Simulation summary

1. SiGe in #44, nitrogen-for-germanium substitution (NGe), -1% biaxial strain in the (001) plane ({100} in the parent tetragonal cell), 1/16 doping: optB86b-vdW (remark: doubtful: it includes the strain energy of another functional's geometry) substitution energy E$_{sub}$ -0.08 eV
2. SrHfSb$_{2}$ in #166, silicon-for-antimony substitution (SiSb), 1/14 substitution: SevenNet-0 (machine-learned potential) substitution energy E$_{sub}$ 0.93 eV